Simulation summary

crystal  symmetry  theory  E_f [eV atom⁻¹]
Cu3Cr2F17  P-1  r2SCAN+U+rVV10  -2.07
Ca3Ag4Au3  P2_1/m  DFT (r2SCAN)  -0.51